Calculated properties

Within PET-OMat-S+D3(BJ) (machine-learned potential), monoclinic ThNa2Br5Cl [No. 8] is found to have a V/N of 32.1 Å3/atom.